Simulation summary

PBEsol gives the band of the Si-O stretch of OH bonded to Si (the higher in wavenumber of 2 such; one mode per cell) at the reacting site after the step Mg-O-H* + Hf(NMe2)4 → Mg-O-Hf(NMe2)3* + HNMe2 (earlier: MgCp2 binds at O-H and loses Cp as CpH, then H2O replaces the grafted group's Cp with OH, releasing CpH) on hydroxylated α-cristobalite SiO2(101) (single silanols, 4.9 OH/nm²) (in-plane cell area of 1.6 nm²) (remark: the product may have lower forms) a mean internuclear distance r of the bonds taking part in the stretch of 1.613 Å.
rev-vdW-DF2 gives the band of the O-H stretch of weakly hydrogen-bonded OH bonded to two Al (one mode per cell) at the reacting site after the step O-H* + Hf(MeCp)2Me(OMe) → O-Hf(MeCp)2(OMe)* + CH4 on hydroxylated α-Al2O3(0001), with 15.3 bridging OH per nm² (1.4 nm² cell) (remark: the product may have lower forms) a mean internuclear distance r of the bonds taking part in the stretch of 0.972 Å.
PBEsol gives the band of the antisymmetric Ru-C stretch of CH bonded to two C and Ru (the lower in wavenumber of 2 such; 3 modes per cell) at the reacting site after the step RuCp2 → C10H9Ru* + H* (RuCp2 dissociates at a C-H bond of a ring) on Ru(0001), with a quarter layer of O in hcp hollows (2×2) (1.0 nm² cell) (remark: the product may have lower forms) a mean internuclear distance r of the bonds taking part in the stretch of 2.166 Å.
r²SCAN+rVV10 predicts that the band of the symmetric Si-Cl stretch of Cl bonded to Si (mixed with the Si-Si stretch of Si bonded to three Cl and Si; the higher in wavenumber of 2 such; one mode per cell) at the reacting site after the step SiCl4(g) → SiCl3* + Cl* (at two bonded surface atoms (bare Si and bare Si)) on otherwise hydrogen-terminated Si(110) surface (in-plane cell area of 1.3 nm²) (remark: the product may have lower forms) has a mean internuclear distance r of the bonds taking part in the stretch of 2.048 Å, a Cartesian IFC between the bonded atoms in the bond direction of 14.5 eV/Å² and an assigned motion's contribution to the vibrational band of 53 %.
r²SCAN+rVV10 predicts that the band of the C-C stretch of CH2 bonded to two C (mixed with the bend of CH bonded to two C and Ru; C-C stretch of CH bonded to two C and Ru; one mode per cell) at the reacting site after the step Ru(chd)(CO)3 → Ru(chd)(CO)2* + CO (chd = 1,3-cyclohexadiene) on β-Si3N4(0001) with 6.0 NH2 and 6.0 NH per nm² (1.5 nm² cell) (remark: the product may have lower forms) has a mean internuclear distance r of the bonds taking part in the stretch of 1.512 Å, a Cartesian IFC between the bonded atoms in the bond direction of 18.4 eV/Å² and an assigned motion's contribution to the vibrational band of 29 %.